DFT results

Br|Ge1Si1|Br at −1% strain with 5×10¹² electrons per cm² by VASP (PBE, rigid bands) => Stark shift of the gap 42 meV, capacitance-equivalent thickness 1.50 nm
H|Si3|NC at +1.5% strain with 16×10¹² electrons per cm² by VASP (PBE, rigid bands) => Stark shift of the gap -41 meV, gate voltage 2.08 V, capacitance-equivalent thickness 1.74 nm
Br|Si2|CH3 at +1% strain with 19×10¹² electrons per cm² by our DFT code (LDA, rigid bands) => Stark shift of the gap 25 meV, capacitance-equivalent thickness 1.42 nm
electron-doped F–Si$_{2}$Ge$_{1}$–Br (n = 6×10¹² cm⁻²) by our DFT code (LDA, rigid bands) => Stark shift of the gap -94 meV